* zinc-blende GaAs (space group F-43m), Si on As's site next to Si on As's site, charge 0: r2SCAN (remark: the ground state's spin is unsure) Bader charge of As (one atom 6.0 Å from the defect's centre) -0.64 e
* CuAu-I ordered InGaAs2, In_As, ordered model with indium and gallium on alternate (001) planes (actual alloy mostly disordered), defect charge +2: r2SCAN (remark: the ground state's spin is unsure) Bader charge of As (mean over 2 atoms 4.1 Å from the defect's centre) -0.66 e, Bader charge of As (one atom 4.3 Å from the defect's centre) -0.67 e, Bader charge of As (one atom 4.4 Å from the defect's centre) -0.67 e, Bader charge of As (mean over 2 atoms 4.5 Å from the defect's centre) -0.66 e, Bader charge of In (one atom 4.6 Å from the defect's centre) 0.71 e